Within SCAN+rVV10, a neutral F interstitial defect (F_{i}) in Cu2GaAlO4 [Pmma] (32-atom cell, chemical potentials of the pure elements) (remark: doubtful: it includes the strain energy of another functional's geometry) is found to have a formation energy of -2.03 eV.

A (010)-oriented slab of HfIn2 (approx. thickness 14 Å, Cd instead of the outermost In) was studied in DFT-PBEsol, where its density of states within about 0.2 eV of the Fermi level equals 0.582 states/eV per atom.

Within DFT (LDA), the neutral N vacancy (V_{N}) (site 2 of 3) in Ti8C3N4 [C2/m] (30-atom cell, chemical potentials of the pure elements) (remark: doubtful: it includes the strain energy of another functional's geometry) is found to have a formation energy of 5.63 eV.

Zn incorporated on the Mg sublattice (Zn_{Mg}) in MgHg2Te3 [Imm2] (1 of 5 replaced) was studied in HSEsol, where its calculated widest gap near the Fermi level equals 0.828 eV and its calculated gap between filled and empty levels equals 0.828 eV.

Within MACE-MPA-0 (machine-learned potential), the (10-10) facet of Ti2Si [P-62m] (t_film = 17.7 Å) is found to have a surface energy of 2.13 J/m2.

Within BEEF-vdW, the (110) facet of TaPt [P4/mmm] (t_film = 5.9 Å) is found to have a density of states within about 0.2 eV of the Fermi level of 0.795 states/eV per atom.

Within DFT-PBEsol, a neutral Ar interstitial defect (Ar_{i}) in BaNb5O8 [P4/m] (28-atom supercell) is found to have a density of states within about 0.4 eV of the Fermi level of 0.197 states/eV per atom.

Within HISS+SOC, Ba2SrCa [P4mm] is found to have a calculated band gap of 0.00 eV.

A neutral Zn vacancy in MgBeZn2O4 [I-42m] (40-atom cell) was studied in DFT (r2SCAN), where its net spin moment of the cell equals 2 μB and its largest spin moment on one atom equals 0.302 μB.

A (0001) film of Ti6Al2O (about 9 Å thick (on the ordered crystal's own axes), with Sn for the outermost Ti) was studied in hybrid DFT (HSE06), where its density of states within about 0.2 eV of the Fermi level equals 0.331 states/eV per atom.

A neutral Cd-on-Hg antisite defect (Cd_{Hg}) (site 1 of 2) in Cd2Hg2ZnS5 [Cm] (50-atom cell, chemical potentials of the pure elements) was studied in SCAN+rVV10 (remark: doubtful: it includes the strain energy of another functional's geometry), where its formation energy equals -1.18 eV.

CoCuIn2 [P6/mmm] was studied in DFT (LDA), where its density of states within about 0.4 eV of the Fermi level equals 0.743 states/eV per atom, its spin polarisation near the Fermi level equals -53.47 % and its largest spin moment on one atom equals 1.059 μB.